Formula	Symmetry	System	expt.	Theory	Result
LaCl3	Pnma	-	LaCl3 (P63/m): formation enthalpy -1071.1 kJ/mol, or -2.7753 eV/atom (298.15 K)	r2SCAN meta-GGA	enthalpy of formation -2.75 eV per atom
Pb2Cs	P63/mmc, #194	-	-	r2SCAN meta-GGA	volume 45.3 A^3/atom
FeSr4O5	Pmn21, #31	-	-	r2SCAN+U	enthalpy of formation -2.73 eV per atom
thortveitite-type manganese(II) pyrovanadate	-	gap: HSE06, wavelength: 589, thickness: 500	-	r2SCAN+U with independent particles and HSE06's gap, at 589 nm	sub-direct-gap refractive index n(589 nm) 2.76; Δn at 589 nm (for hν < direct Eg) 0.430